DFT results

Formula; Space group; System; Functional; Remark; Result
delafossite YCuO2; R-3m; Rh substituting for Cu, 14.3% Rh; DD-RSH-CAM; doubtful: differences from other cells or methods may come from unequal k-meshes, smearings or other settings; largest atomic spin magnetic moment 1.508 Bohr magnetons
MnFeB3; Cmcm; (001) surface, 7.4 Å film; DFT (r2SCAN); -; γ_surf 2.61 J/m^2
Mg2BN2Br; -; (010) film, about 10 Å thick; optB86b-vdW; -; E_vac − E_VBM 5.35 eV
ordered BaAgAs0.5Sb0.5(11-20) surface; P-6m2; 7.0 Å slab; DFT (r2SCAN); -; "avg. NN distance rNN 2.859 Å; slab thickness between the outermost nuclei 5.203 Å; minimum distance between any two atoms 2.568 Å"